Calculated properties

| formula | symmetry | theory | result |
|---|---|---|---|
| Rh$_2$AuZn$_3$ | P4/mmm, #123 | r²SCAN | rhodium 4d density of states at the Fermi energy per eV per rhodium atom 0.41; gold 5d density of states at the Fermi energy per eV per gold atom 0.041; zinc 3d density of states at the Fermi energy per eV per zinc atom 0.010 |
| PdCu$_6$Ga | P$\bar{6}$m2, #187 | r²SCAN | palladium 4d density of states at the Fermi energy per eV per palladium atom 0.26; copper 3d density of states at the Fermi energy per eV per copper atom 0.10; gallium 4s density of states at the Fermi energy per eV per gallium atom 0.12; gallium 4p density of states at the Fermi energy per eV per gallium atom 0.37 |
| TlSc$_3$N$_2$ | P6$_3$/mmc, #194 | r²SCAN | thallium 6s density of states at the Fermi energy per eV per thallium atom 0.039; thallium 6p density of states at the Fermi energy per eV per thallium atom 0.25; scandium 3d density of states at the Fermi energy per eV per scandium atom 0.49; nitrogen 2p density of states at the Fermi energy per eV per nitrogen atom 0.025 |
| EuNi$_{12}$B$_6$ | R$\bar{3}$m, #166 | r²SCAN | europium 5d density of states at the Fermi energy per eV per europium atom 0.26; europium 4f density of states at the Fermi energy per eV per europium atom 1.83; nickel 3d density of states at the Fermi energy per eV per nickel atom 0.49; boron 2p density of states at the Fermi energy per eV per boron atom 0.26 |
| MnRhPdZn | F$\bar{4}$3m, #216 | r²SCAN | manganese 3d density of states at the Fermi energy per eV per manganese atom 0.21; rhodium 4d density of states at the Fermi energy per eV per rhodium atom 0.33; palladium 4d density of states at the Fermi energy per eV per palladium atom 0.11; zinc 3d density of states at the Fermi energy per eV per zinc atom 0.008 |
| Ba$_5$Sr$_2$Ta$_3$O$_{15}$ | I4, #79 | r²SCAN | barium 5d density of states at the Fermi energy per eV per barium atom 0.030; strontium 4d density of states at the Fermi energy per eV per strontium atom 0.034; tantalum 5d density of states at the Fermi energy per eV per tantalum atom 0.010; oxygen 2p density of states at the Fermi energy per eV per oxygen atom 0.57 |
| SmMgGa | P$\bar{6}$2m, #189 | r²SCAN | samarium 5d density of states at the Fermi energy per eV per samarium atom 0.20; gallium 4s density of states at the Fermi energy per eV per gallium atom 0.002; gallium 4p density of states at the Fermi energy per eV per gallium atom 0.077 |
| La$_{15}$Ni$_8$O$_{32}$ | Cm, #8 | r²SCAN+U | lanthanum 5d density of states at the Fermi energy per eV per lanthanum atom 0.004; lanthanum 4f density of states at the Fermi energy per eV per lanthanum atom 0.004; nickel 3d density of states at the Fermi energy per eV per nickel atom 0.17; oxygen 2p density of states at the Fermi energy per eV per oxygen atom 0.087 |
| ScFeGa | Imma, #74 | r²SCAN | scandium 3d density of states at the Fermi energy per eV per scandium atom 0.78; iron 3d density of states at the Fermi energy per eV per iron atom 0.64; gallium 4s density of states at the Fermi energy per eV per gallium atom 0.020; gallium 4p density of states at the Fermi energy per eV per gallium atom 0.23 |
| La$_3$Au$_8$Ga$_3$ | C2/m, #12 | r²SCAN | lanthanum 5d density of states at the Fermi energy per eV per lanthanum atom 0.76; lanthanum 4f density of states at the Fermi energy per eV per lanthanum atom 0.098; gold 5d density of states at the Fermi energy per eV per gold atom 0.092; gallium 4s density of states at the Fermi energy per eV per gallium atom 0.059; gallium 4p density of states at the Fermi energy per eV per gallium atom 0.59 |
| SrZnSn$_2$ | P2$_1$/m, #11 | r²SCAN | strontium 4d density of states at the Fermi energy per eV per strontium atom 0.19; zinc 3d density of states at the Fermi energy per eV per zinc atom 0.007; tin 5s density of states at the Fermi energy per eV per tin atom 0.034; tin 5p density of states at the Fermi energy per eV per tin atom 0.28 |
| CaNi6Cu6 | Immm | r²SCAN | calcium 3d density of states at the Fermi energy per eV per calcium atom 0.12; nickel 3d density of states at the Fermi energy per eV per nickel atom 0.98; copper 3d density of states at the Fermi energy per eV per copper atom 0.14 |
| Ca$_3$Ag$_2$Al$_7$ | R$\bar{3}$m, #166 | r²SCAN | calcium 3d density of states at the Fermi energy per eV per calcium atom 0.42; silver 4d density of states at the Fermi energy per eV per silver atom 0.046; aluminum 3p density of states at the Fermi energy per eV per aluminum atom 0.34 |
| La2MgIr2 | P4/mbm | r²SCAN | lanthanum 5d density of states at the Fermi energy per eV per lanthanum atom 0.14; lanthanum 4f density of states at the Fermi energy per eV per lanthanum atom 0.014; iridium 5d density of states at the Fermi energy per eV per iridium atom 0.11 |
| K$_4$PaPu$_3$S$_8$ | R$\bar{3}$m, #166 | r²SCAN+rVV10 | protactinium 6d density of states at the Fermi energy per eV per protactinium atom 0.20; protactinium 5f density of states at the Fermi energy per eV per protactinium atom 1.05; plutonium 6d density of states at the Fermi energy per eV per plutonium atom 0.26; plutonium 5f density of states at the Fermi energy per eV per plutonium atom 2.63; sulfur 3p density of states at the Fermi energy per eV per sulfur atom 0.021 |
| ScRhCuIn | F$\bar{4}$3m, #216 | r²SCAN | scandium 3d density of states at the Fermi energy per eV per scandium atom 0.66; rhodium 4d density of states at the Fermi energy per eV per rhodium atom 0.56; copper 3d density of states at the Fermi energy per eV per copper atom 0.13; indium 5s density of states at the Fermi energy per eV per indium atom 0.054; indium 5p density of states at the Fermi energy per eV per indium atom 0.51 |